## V2RuFe (P4/mmm)
PBEsol results
remark: without LO-TO splitting
highest-frequency Γ mode without LO–TO splitting: 302 cm⁻¹

## IrCo4 (C2/m)
SevenNet-l3i5 (machine-learned potential) results
remark: without LO-TO splitting
highest-frequency Γ mode without LO–TO splitting: 309 cm⁻¹

## HfZrCN (P3m1)
PBE results
remark: without LO-TO splitting
highest-frequency Γ mode without LO–TO splitting: 682 cm⁻¹

## BiSbSeTe2 (C2/m)
MACE-MPA-0+D3(BJ) (machine-learned potential) results
remark: without LO-TO splitting
highest-frequency Γ mode without LO–TO splitting: 174 cm⁻¹

## ScIn2GaO6 (P-6m2)
PBE results
remark: without LO-TO splitting
highest-frequency Γ mode without LO–TO splitting: 621 cm⁻¹

## TiPdSi2 (Pmc2_1)
PBEsol results
remark: without LO-TO splitting
highest-frequency Γ mode without LO–TO splitting: 426 cm⁻¹

## PdNi (Pmmn)
PBE results
remark: without LO-TO splitting
highest-frequency Γ mode without LO–TO splitting: 230 cm⁻¹

## W3Ge2Si4 (C2/m)
PET-OMat-S (machine-learned potential) results
remark: without LO-TO splitting
highest-frequency Γ mode without LO–TO splitting: 408 cm⁻¹

## HfZr5N6 (C2/m)
PET-OMat-S (machine-learned potential) results
remark: without LO-TO splitting
highest-frequency Γ mode without LO–TO splitting: 491 cm⁻¹

## Ti4CN3 (P4/mmm)
PET-OMat-S (machine-learned potential) results
remark: without LO-TO splitting
highest-frequency Γ mode without LO–TO splitting: 626 cm⁻¹

## AgCuCl2 (P3m1)
PBE results
remark: without LO-TO splitting
highest-frequency Γ mode without LO–TO splitting: 237 cm⁻¹

## MgZr2O5 (Cmcm)
SevenNet-0+D3(BJ) (machine-learned potential) results
remark: without LO-TO splitting
highest-frequency Γ mode without LO–TO splitting: 690 cm⁻¹

## ZnSiPAs (Cc)
PET-OMat-S (machine-learned potential) results
remark: without LO-TO splitting
highest-frequency Γ mode without LO–TO splitting: 461 cm⁻¹

## InAlAsBi (R3m)
r2SCAN+D3(BJ) results
remark: without LO-TO splitting
highest-frequency Γ mode without LO–TO splitting: 350 cm⁻¹

## Sr2F3Cl (R3m)
PET-MAD-S 1.6 (machine-learned potential) results
remark: without LO-TO splitting
highest-frequency Γ mode without LO–TO splitting: 336 cm⁻¹

## GaAl2AsSb2 (Imm2)
PBEsol results
remark: without LO-TO splitting
highest-frequency Γ mode without LO–TO splitting: 347 cm⁻¹